Simulation summary

C in Fd-3m, N on C's site next to S on C's site, charge +2, spin 1/2, about C3v symmetry, nucleus: C with 4 C at 1.52 to 1.54 Å, 5.35 Å from the atom with the most spin, mean of 3 alike / PBEsol on HSE06 geometries / A_iso(¹³C) 8.27 MHz / anisotropic ¹³C HFC A_aniso (A∥ = A_iso + 2A_aniso) 1.06 MHz / net unpaired spin inside the atomic Voronoi polyhedron 0.008 electrons
3C-SiC in F-43m, cubic, silicon-site platinum, 3C polytype, charge 0, spin 1, about Cs symmetry, nucleus: C with 4 Si at 1.88 to 1.89 Å, 4.78 Å from the atom with the most spin, mean of 4 alike / r²SCAN on HSE06 geometries (remark: the ground state is unsure; in a test radical the isotropic part was over 25% off the all-electron value) / A_iso(¹³C) 11.8 MHz / anisotropic ¹³C HFC A_aniso (A∥ = A_iso + 2A_aniso) 1.53 MHz